With PET-OMat-S (machine-learned potential), we obtain for Ti3RhPt2 in No. 123 a bulk modulus of 184 GPa.

With r²SCAN+D3(BJ)-ATM, we obtain for ZrNb3C4 in No. 139 a volume of 12 Å³ per atom.